1. α-Al2O3, Ga at the Al position, charge state -2, Ga relaxed off-center: r2SCAN on-site force constant of Ga (softest direction) 5.1 eV/Å², on-site force constant of Ga (intermediate direction) 12.1 eV/Å², on-site force constant of Ga (stiffest direction) 12.1 eV/Å²
2. 3C-SiC, Ga at the C position, charge state -1: r2SCAN on-site force constant of Ga (in any direction) 25.2 eV/Å²
3. monoclinic ZrO2, Ga at the Zr position, charge state -1: PBEsol on-site force constant of Ga (softest direction) 9.0 eV/Å², on-site force constant of Ga (intermediate direction) 10.6 eV/Å², on-site force constant of Ga (stiffest direction) 14.1 eV/Å²
4. alpha-Ge, Ga on a lattice site, charge state -1: r2SCAN on-site force constant of Ga (in any direction) 10.4 eV/Å²
5. wurtzite GaN: PBEsol on-site force constant of Ga (softest direction) 17.7 eV/Å², on-site force constant of Ga (intermediate direction) 18.4 eV/Å², on-site force constant of Ga (stiffest direction) 18.4 eV/Å²
6. zinc-blende AlAs [F-43m, cubic], Ga at the Al position, neutral charge state: PBEsol on-site force constant of Ga (in any direction) 9.0 eV/Å²
7. rhombohedral GaInZnO4 [R3m, rhombohedral], ordered approximant: r2SCAN on-site force constant of Ga (softest direction) 17.7 eV/Å², on-site force constant of Ga (intermediate direction) 20.8 eV/Å², on-site force constant of Ga (stiffest direction) 20.8 eV/Å²
8. argutite (GeO2), Ga at the Ge position, charge state -1: PBEsol on-site force constant of Ga (softest direction) 14.6 eV/Å², on-site force constant of Ga (intermediate direction) 14.7 eV/Å², on-site force constant of Ga (stiffest direction) 26.1 eV/Å²